{"formula": "Ta4Co3Ni", "sg": "Amm2", "xc": "r2SCAN", "remark": "without LO-TO splitting", "top optical phonon [cm⁻¹]": 240}
{"formula": "InAl4N2As3", "sg": "I-4m2", "xc": "MS-PBEl", "energy of formation [eV per atom]": -0.41}
{"formula": "MgMnRh2", "sg": "R-3m", "xc": "r2SCAN", "net moment [μB per atom]": 0.00}
{"formula": "L12 FePt3", "sg": "Pm-3m", "xc": "PBEsol", "remark": "not the ground state", "density of states within about 0.2 eV of the Fermi level [states/eV per atom]": 1.173, "mean Fermi velocity [10⁵ m/s]": 3.060, "spin polarisation near the Fermi level [%]": -41.19, "largest spin moment on one atom [μB]": 3.164, "lab value": "ordered moment 3.3 μB (for Fe)"}
{"formula": "RbTlAg2Te2", "sg": "P-3m1", "xc": "TASK", "mean electron mass [electron masses]": 0.13}
{"formula": "Bi2S2Te", "sg": "I4/mmm", "xc": "PET-OMAD-S (machine-learned potential)", "remark": "without LO-TO splitting", "top optical phonon [cm⁻¹]": 279}
{"formula": "DyPo", "sg": "R-3m", "xc": "r2SCAN", "density of states within about 0.4 eV of the Fermi level [states/eV per atom]": 2.186, "largest spin moment on one atom [μB]": 4.259}
{"formula": "IrRhCoCu", "sg": "P3m1", "xc": "r2SCAN", "net moment [μB per atom]": 0.82}
{"formula": "K3AuSn4", "sg": "Pmmn", "case": "at p = 1 GPa", "xc": "PBEsol", "remark": "doubtful", "hole mass (harmonic mean over directions) [m_e]": 0.210}
{"formula": "ordered Hf0.75Zr0.25O2", "sg": "I-42m", "case": "biaxially strained by +1% in the (001) plane", "xc": "PBEsol", "lowest optical phonon at the zone centre (negative if imaginary) [cm⁻¹]": 58.03, "mean electronic relative permittivity": 5.293, "long-wavelength refractive index (mean over directions)": 2.301, "birefringence (extraordinary less ordinary index)": -0.139}
{"formula": "NiIr2Se4", "sg": "C2/m", "xc": "PBEsol+DMFT", "largest lasting moment of a d shell in the paramagnet [μB]": 0.452, "largest instantaneous moment of a d shell [μB]": 1.047, "mass enhancement of the quasiparticles": 1.649}
{"formula": "Ba4RhP", "sg": "C2/m", "xc": "MACE-MPA-0 (machine-learned potential)", "energy of formation [eV per atom]": -0.50}
{"formula": "tetragonal SrZrO3", "sg": "I4/mcm", "case": "at 3 GPa", "xc": "HSE06", "theoretical band gap [eV]": 5.31}
{"formula": "InB3N3Sb", "sg": "P3m1", "xc": "rMS-RPBEl", "remark": "doubtful: it includes the strain energy of another functional's geometry", "energy of formation [eV per atom]": -0.25}
{"formula": "In2AlSb3", "sg": "I4/mmm", "xc": "r2SCAN", "lattice constant a [Å]": 4.224, "lattice constant c [Å]": 17.93, "density [g/cm³]": 6.454, "mean distance to the nearest neighbour [Å]": 2.921, "shortest distance from In to its first shell of neighbours [Å]": 2.993, "longest distance from In to its first shell of neighbours [Å]": 3.081}
{"formula": "pyrochlore La2Sn2O7", "case": "-3% [110] uniaxial strain", "xc": "PET-OMAD-S (machine-learned potential)", "volume [Å³ per atom]": 13.9}
{"formula": "N", "sg": "Immm", "case": "at 1.5 GPa", "xc": "r2SCAN+D3(BJ)", "remark": "doubtful: two programs disagree under rev-vdW-DF2", "mean electron mass [electron masses]": 1.59}
{"formula": "LiBrF6", "sg": "R-3m", "xc": "optB88-vdW", "lowest optical phonon at the zone centre (negative if imaginary) [cm⁻¹]": -222.0}
{"formula": "ordered Mg0.25Hg0.5Zn0.25Te", "sg": "P-4m2", "case": "+0.5% [001] uniaxial strain", "xc": "r2SCAN", "theoretical smallest direct gap [eV]": 0.735}
{"formula": "orthorhombic-I HfO2", "sg": "Pbca", "xc": "r2SCAN", "hole mass (harmonic mean over directions) [m_e]": 2.129}
{"formula": "RhNi4", "sg": "I4/mmm", "case": "biaxially strained by +2% in the (001) plane", "xc": "rVV10", "volume [Å³ per atom]": 12.1}
{"formula": "Sr2SnBi2", "sg": "Immm", "xc": "r2SCAN", "volume [Å³ per atom]": 34.8}
{"formula": "ordered GaI0.5Br0.5", "sg": "C2/m", "case": "biaxially strained by -0.8% in the (001) plane", "xc": "HSE06+D3", "theoretical smallest direct gap [eV]": 1.394, "energy relative to the unstrained cell [meV/atom]": 0.954, "mean in-plane stress, positive in tension [GPa]": -0.434}
{"formula": "ordered Mg0.25Hg0.25Zn0.5Te", "sg": "Amm2", "xc": "PET-MAD-S 1.6 (machine-learned potential)", "remark": "without LO-TO splitting", "top optical phonon [cm⁻¹]": 275}